Relaxed structures from a DFT study of HCOO adsorbed on Rh(211) precovered with 2.8 CH2CHCH2 per nm²

They can include metastable forms and reference structures, such as a clean host or a free molecule. Learned potentials proposed many of the starting structures, and made any amorphous part.

A slab (C10H16O2Rh72), relaxed in rev-vdW-DF2 with the first 36 atoms held:
100
Lattice="10.4379 0 0 -2.0876 10.227 0 0 0 25" pbc="T T F"
Rh 9.394 0.852 6
Rh 7.307 2.557 6
Rh 5.219 4.261 6
Rh 3.131 5.966 6
Rh 1.044 7.67 6
Rh -1.044 9.375 6
Rh 3.479 0 6.778
Rh 1.392 1.704 6.778
Rh -0.696 3.409 6.778
Rh 7.654 5.114 6.778
Rh 5.567 6.818 6.778
Rh 3.479 8.523 6.778
Rh 5.915 0.852 7.556
Rh 3.827 2.557 7.556
Rh 1.74 4.261 7.556
Rh -0.348 5.966 7.556
Rh 8.002 7.67 7.556
Rh 5.915 9.375 7.556
Rh 0 0 8.334
Rh 8.35 1.704 8.334
Rh 6.263 3.409 8.334
Rh 4.175 5.114 8.334
Rh 2.088 6.818 8.334
Rh 0 8.523 8.334
Rh 2.436 0.852 9.112
Rh 0.348 2.557 9.112
Rh 8.698 4.261 9.112
Rh 6.611 5.966 9.112
Rh 4.523 7.67 9.112
Rh 2.436 9.375 9.112
Rh 6.959 0 9.89
Rh 4.871 1.704 9.89
Rh 2.783 3.409 9.89
Rh 0.696 5.114 9.89
Rh -1.392 6.818 9.89
Rh 6.959 8.523 9.89
Rh 9.388 0.848 10.64
Rh 7.298 2.554 10.639
Rh 1.035 7.657 10.649
Rh -1.052 9.357 10.647
Rh 5.204 4.252 10.651
Rh 3.118 5.953 10.658
Rh 1.379 1.688 11.4
Rh 9.726 3.393 11.401
Rh 7.632 5.102 11.402
Rh 5.542 6.816 11.42
Rh 3.462 8.509 11.44
Rh 1.398 10.198 11.436
Rh 5.929 0.844 12.213
Rh 3.821 2.573 12.177
Rh 1.736 4.26 12.24
Rh -0.35 5.961 12.212
Rh 8.001 7.671 12.223
Rh 5.913 9.371 12.185
Rh 0.004 0.007 13.003
Rh 8.341 1.704 13.005
Rh 6.26 3.413 13.025
Rh 4.184 5.114 13.017
Rh 2.072 6.804 12.984
Rh -0.012 8.527 12.997
Rh 2.422 0.845 13.68
Rh 0.316 2.535 13.686
Rh 8.674 4.24 13.686
Rh 6.59 5.966 13.696
Rh 4.486 7.642 13.8
Rh 2.398 9.351 13.878
Rh 4.831 1.723 14.438
Rh 8.999 6.778 14.446
Rh 7.001 0.06 14.471
Rh 2.742 3.347 14.491
Rh 0.656 5.07 14.451
Rh 6.98 8.524 14.468
H 3.087 6.463 15.74
H 0.992 7.94 15.721
C 3.737 7.348 15.76
C 1.646 8.809 15.825
H -2.006 10.224 15.941
H 8.564 1.617 15.989
C 3.042 8.608 15.967
C 7.884 0.791 16.234
C 7.755 9.405 16.218
H 1.186 9.679 16.302
C 4.947 2.507 16.368
C 3.802 3.404 16.438
H 4.642 7.205 16.366
H 5.924 2.993 16.474
H 4.007 4.476 16.541
O 0.564 5.351 16.529
O -1.302 6.633 16.539
H 3.607 9.412 16.454
C 6.39 9.73 16.472
C 2.469 2.948 16.588
H 2.295 1.878 16.75
H 8.207 8.596 16.797
H 7.062 1.078 16.896
H 4.85 1.588 16.971
H 1.707 3.619 16.981
C -0.37 5.987 17.098
H 5.81 9.014 17.064
H -0.365 5.985 18.206

A slab (C10H16O2Rh72), relaxed in rev-vdW-DF2 with the first 36 atoms held:
100
Lattice="10.4379 0 0 -2.0876 10.227 0 0 0 25" pbc="T T F"
Rh 9.394 0.852 6
Rh 7.307 2.557 6
Rh 5.219 4.261 6
Rh 3.131 5.966 6
Rh 1.044 7.67 6
Rh -1.044 9.375 6
Rh 3.479 0 6.778
Rh 1.392 1.704 6.778
Rh -0.696 3.409 6.778
Rh 7.654 5.114 6.778
Rh 5.567 6.818 6.778
Rh 3.479 8.523 6.778
Rh 5.915 0.852 7.556
Rh 3.827 2.557 7.556
Rh 1.74 4.261 7.556
Rh -0.348 5.966 7.556
Rh 8.002 7.67 7.556
Rh 5.915 9.375 7.556
Rh 0 0 8.334
Rh 8.35 1.704 8.334
Rh 6.263 3.409 8.334
Rh 4.175 5.114 8.334
Rh 2.088 6.818 8.334
Rh 0 8.523 8.334
Rh 2.436 0.852 9.112
Rh 0.348 2.557 9.112
Rh 8.698 4.261 9.112
Rh 6.611 5.966 9.112
Rh 4.523 7.67 9.112
Rh 2.436 9.375 9.112
Rh 6.959 0 9.89
Rh 4.871 1.704 9.89
Rh 2.783 3.409 9.89
Rh 0.696 5.114 9.89
Rh -1.392 6.818 9.89
Rh 6.959 8.523 9.89
Rh 9.384 0.839 10.648
Rh 7.298 2.539 10.645
Rh 5.214 4.256 10.639
Rh 3.121 5.962 10.641
Rh 1.029 7.66 10.652
Rh -1.059 9.363 10.661
Rh 1.375 1.691 11.437
Rh -0.689 3.38 11.435
Rh 7.644 5.097 11.397
Rh 5.55 6.801 11.402
Rh 3.457 8.512 11.401
Rh 1.372 10.224 11.415
Rh 5.913 0.853 12.225
Rh 3.826 2.551 12.185
Rh 1.751 4.249 12.218
Rh -0.353 5.982 12.178
Rh 8.001 7.67 12.241
Rh 5.91 9.371 12.214
Rh 8.338 1.712 13.004
Rh 6.266 3.418 12.996
Rh 4.166 5.117 13.006
Rh 2.082 6.822 13.027
Rh 0.011 8.529 13.018
Rh 8.336 10.211 12.976
Rh 8.685 4.25 13.677
Rh 6.581 5.937 13.681
Rh 4.49 7.653 13.684
Rh 2.415 9.378 13.697
Rh 2.413 0.844 13.8
Rh 0.31 2.543 13.898
Rh 0.667 5.147 14.444
Rh 4.835 10.201 14.449
Rh 4.902 1.724 14.473
Rh 2.819 3.447 14.467
Rh 9.004 6.753 14.493
Rh 6.896 8.451 14.451
H 9.92 0.43 15.504
C 1.641 0.549 15.745
C 0.309 1.131 15.671
H 6.318 3.521 15.882
H -0.448 9.688 15.869
C -0.029 2.455 16.033
H 4.254 5.031 16.039
C 5.702 2.666 16.189
H 9.363 2.692 16.248
C 3.639 4.149 16.265
C 0.79 6 16.349
H 2.333 1.054 16.429
H 1.741 6.543 16.422
C -0.405 6.827 16.445
C 4.329 2.908 16.487
O 6.727 8.63 16.541
O 5.001 10.097 16.537
H 0.708 3.052 16.577
C 8.729 6.292 16.58
H -0.263 7.902 16.595
H 8.615 5.211 16.715
H 6.221 1.887 16.752
H 2.796 4.356 16.932
H 0.765 5.095 16.977
H 7.927 6.911 16.98
H 3.816 2.156 17.094
C 5.856 9.355 17.102
H 5.845 9.346 18.209

A slab (C10H16O2Rh72), relaxed in rev-vdW-DF2 with the first 36 atoms held:
100
Lattice="10.4379 0 0 -2.0876 10.227 0 0 0 25" pbc="T T F"
Rh 9.394 0.852 6
Rh 7.307 2.557 6
Rh 5.219 4.261 6
Rh 3.131 5.966 6
Rh 1.044 7.67 6
Rh -1.044 9.375 6
Rh 3.479 0 6.778
Rh 1.392 1.704 6.778
Rh -0.696 3.409 6.778
Rh 7.654 5.114 6.778
Rh 5.567 6.818 6.778
Rh 3.479 8.523 6.778
Rh 5.915 0.852 7.556
Rh 3.827 2.557 7.556
Rh 1.74 4.261 7.556
Rh -0.348 5.966 7.556
Rh 8.002 7.67 7.556
Rh 5.915 9.375 7.556
Rh 0 0 8.334
Rh 8.35 1.704 8.334
Rh 6.263 3.409 8.334
Rh 4.175 5.114 8.334
Rh 2.088 6.818 8.334
Rh 0 8.523 8.334
Rh 2.436 0.852 9.112
Rh 0.348 2.557 9.112
Rh 8.698 4.261 9.112
Rh 6.611 5.966 9.112
Rh 4.523 7.67 9.112
Rh 2.436 9.375 9.112
Rh 6.959 0 9.89
Rh 4.871 1.704 9.89
Rh 2.783 3.409 9.89
Rh 0.696 5.114 9.89
Rh -1.392 6.818 9.89
Rh 6.959 8.523 9.89
Rh 9.389 0.846 10.639
Rh 7.296 2.55 10.643
Rh 1.036 7.66 10.649
Rh -1.051 9.356 10.648
Rh 5.205 4.249 10.651
Rh 3.118 5.954 10.65
Rh 1.388 1.683 11.402
Rh 9.727 3.392 11.396
Rh 7.635 5.102 11.4
Rh 5.54 6.811 11.423
Rh 3.462 8.512 11.441
Rh 1.4 10.2 11.439
Rh 3.839 2.56 12.187
Rh 1.735 4.264 12.22
Rh -0.349 5.961 12.21
Rh 8.005 7.672 12.224
Rh 5.911 9.381 12.188
Rh 5.907 0.842 12.252
Rh 0.009 0.007 13.008
Rh 8.347 1.712 12.992
Rh 6.263 3.419 13.029
Rh 4.184 5.106 13.008
Rh 2.078 6.797 12.978
Rh -0.012 8.529 12.998
Rh 2.433 0.854 13.691
Rh 0.336 2.534 13.68
Rh 8.679 4.237 13.679
Rh 6.591 5.962 13.695
Rh 4.5 7.649 13.788
Rh 2.397 9.32 13.89
Rh 2.747 3.393 14.449
Rh 9.001 6.769 14.448
Rh 7.038 0.081 14.487
Rh 4.847 1.708 14.499
Rh 0.657 5.054 14.45
Rh 6.974 8.5 14.461
H 1.066 7.703 15.646
H 3.229 6.422 15.739
H 8.879 1.62 15.766
C 3.814 7.349 15.762
C 1.624 8.633 15.782
C 3.028 8.557 15.959
H -1.947 10.023 16.009
C 8.081 0.949 16.109
C 7.693 9.308 16.252
H 1.057 9.439 16.253
C 4.296 3.056 16.419
H 5.128 3.768 16.373
H 4.724 7.271 16.372
C 2.97 3.596 16.514
O 0.454 5.155 16.536
O -1.323 6.563 16.534
H 3.519 9.397 16.461
C 6.377 9.84 16.454
C 4.602 1.674 16.6
H 7.338 1.451 16.734
H 2.877 4.652 16.776
H 3.776 1.028 16.915
H 8.003 8.463 16.873
H 2.197 2.962 16.969
H 5.56 1.424 17.059
C -0.46 5.827 17.094
H 5.698 9.256 17.085
H -0.504 5.771 18.2

A slab (C10H16O2Rh72), relaxed in rev-vdW-DF2 with the first 36 atoms held:
100
Lattice="10.4379 0 0 -2.0876 10.227 0 0 0 25" pbc="T T F"
Rh 9.394 0.852 6
Rh 7.307 2.557 6
Rh 5.219 4.261 6
Rh 3.131 5.966 6
Rh 1.044 7.67 6
Rh -1.044 9.375 6
Rh 3.479 0 6.778
Rh 1.392 1.704 6.778
Rh -0.696 3.409 6.778
Rh 7.654 5.114 6.778
Rh 5.567 6.818 6.778
Rh 3.479 8.523 6.778
Rh 5.915 0.852 7.556
Rh 3.827 2.557 7.556
Rh 1.74 4.261 7.556
Rh -0.348 5.966 7.556
Rh 8.002 7.67 7.556
Rh 5.915 9.375 7.556
Rh 0 0 8.334
Rh 8.35 1.704 8.334
Rh 6.263 3.409 8.334
Rh 4.175 5.114 8.334
Rh 2.088 6.818 8.334
Rh 0 8.523 8.334
Rh 2.436 0.852 9.112
Rh 0.348 2.557 9.112
Rh 8.698 4.261 9.112
Rh 6.611 5.966 9.112
Rh 4.523 7.67 9.112
Rh 2.436 9.375 9.112
Rh 6.959 0 9.89
Rh 4.871 1.704 9.89
Rh 2.783 3.409 9.89
Rh 0.696 5.114 9.89
Rh -1.392 6.818 9.89
Rh 6.959 8.523 9.89
Rh 7.306 2.551 10.637
Rh 5.202 4.248 10.649
Rh 1.039 7.657 10.647
Rh 9.399 0.841 10.654
Rh 3.118 5.949 10.657
Rh -1.058 9.364 10.662
Rh 1.376 1.677 11.411
Rh 9.734 3.387 11.402
Rh 7.632 5.1 11.399
Rh 5.535 6.815 11.432
Rh 3.468 8.503 11.44
Rh 1.391 10.204 11.413
Rh 5.917 0.856 12.191
Rh 3.823 2.567 12.181
Rh -0.352 5.963 12.207
Rh 8.018 7.675 12.197
Rh 5.912 9.374 12.17
Rh 1.729 4.249 12.252
Rh 8.336 1.707 13.003
Rh 6.267 3.4 13.021
Rh 4.188 5.101 13.004
Rh 2.066 6.802 12.973
Rh 0.01 8.531 13.001
Rh 0.023 0.009 13.229
Rh 2.491 0.842 13.684
Rh 0.33 2.566 13.709
Rh 8.669 4.251 13.686
Rh 6.604 5.941 13.686
Rh 2.437 9.347 13.819
Rh 4.472 7.596 13.903
Rh 9.009 6.809 14.436
Rh 6.896 8.484 14.421
Rh 4.893 10.217 14.43
Rh 4.87 1.7 14.453
Rh 2.776 3.386 14.489
Rh 0.642 5.081 14.463
C 0.129 0.331 15.367
H 0.116 1.436 15.557
H 2.616 6.444 15.588
C 3.172 7.38 15.721
H -0.998 10.135 15.702
C 2.377 8.601 15.807
C 4.548 7.279 16.043
H 1.307 8.434 15.991
C 7.305 9.895 15.958
C 8.155 0.434 16.115
H 8.277 1.528 16.066
H 4.974 6.295 16.255
C 4.078 3.266 16.42
H 4.518 4.267 16.387
C 5.007 2.159 16.477
O 0.477 5.399 16.543
O -1.214 6.912 16.512
H 2.803 9.377 16.458
C 2.673 3.162 16.606
H 5.033 8.103 16.572
H 6.048 2.425 16.694
H 7.517 9.102 16.698
H 7.508 0.117 16.948
H 2.261 2.183 16.881
H 4.656 1.267 17.015
H 2.118 4.021 16.985
C -0.349 6.188 17.087
H -0.307 6.257 18.192
